Calculated properties

Task: estimate the transition-state theory on r2SCAN+rVV10 (no better than guessing on published processes) result for the initial uptake of bis(acetylacetonato)dicarbonylruthenium with no inhibitor on wurtzite CoO(0001) with 5.7 bridging OH per nm² (a model of cobalt's native oxide) versus amorphous SiO2 with 4.1 OH per nm² (precursor at 10 Pa) (remark: this method missed its lab check on sticking probabilities; first steps on ideal surfaces, not a film's selectivity; one patch of a glass that a learned potential made; the slab has a lower form; this approach missed its lab check on selectivity; uptake on SiO2 is rough; uptake on oxidised Co may be too low).
Answer: log10 of the uptake rate on oxidised Co over that on SiO2 (250 °C) 4.5